First-principles data

rev-vdW-DF2 predicts that a Lu-for-Y substitution ($\mathrm{Lu_{Y}}$) (site 2 of 2) in Y$_3$GeTe$_2$ (C2/m, monoclinic) (substituted fraction x = 1/18) (remark: doubtful: it includes the strain energy of another functional's geometry) has a substitution energy of 0.43 eV.
LDA gives Cl substituting for Se (site 2 of 2) in Zn2SeTe (Pmm2) (1 in 6) (remark: doubtful: it includes the strain energy of another functional's geometry) a substitution energy of 1.01 eV.
mBEEF predicts that S substituting for N in Ga7N3As4 (R3) (1 in 6) (remark: doubtful: it includes the strain energy of another functional's geometry) has a substitution energy of 0.08 eV.
GGA-PBEsol predicts that an As-for-Si substitution ($\mathrm{As_{Si}}$) (next to 6 Pt and 3 Ti) in Ti$_3$Pt$_4$Si$_4$ (C2/m, monoclinic) (substituted fraction x = 1/12) has a substitution energy of 1.49 eV.